Simulation summary

| formula | space group | system | method | result |
|---|---|---|---|---|
| Eu$_2$(CN$_2$)Cl$_2$ | C2/m | at 600 K | r2SCAN | phonon frequency below which 50% of the heat is carried 42 cm-1; phonon frequency below which 90% of the heat is carried 96 cm-1 |
| Cu$_3$(TeO$_3$)$_2$Br$_2$ | C2/m | at 300 K | r2SCAN+rVV10 | phonon thermal conductivity in the a direction inside one 100 nm grain 1.3 W/mK; intragrain lattice thermal conductivity along b for a grain size of 100 nm 2.9 W/mK; grain-interior phonon thermal conductivity parallel to c at 100 nm grain size 0.56 W/mK |